DFT results

B3LYP-D4/C-PCM with no outer waters gives the aqueous species Ru(HO2)3(H2O)3⁺ (distorted octahedral, singlet, ligand bound by 3 O, protonated at O ×3; ligand, in any protonation state: peroxide) (remark: a structure keeps a stray imaginary mode) a shortest Ru–O_lig distance of 1.838 Å, a longest bond length from Ru to the ligand's O of 1.881 Å, a d_min(Ru–OH2) of 2.102 Å and a greatest ruthenium–oxygen bond length to an aqua ligand of 2.241 Å.